Q: What does DFT-HSE06 give for neutral V_Nb (site 1 of 3) in TaNb2C3 [C2/m, No. 12] (relative to the pure elements, supercell of 36 atoms) (remark: doubtful: it includes the strain energy of another functional's geometry)?
A: The formation energy is 4.68 eV.

Task: estimate the DFT-r2SCAN result for neutral V_Sc in ScTaAl4 [F-43m, No. 216] (relative to the pure elements, supercell of 24 atoms).
Answer: formation energy 3.74 eV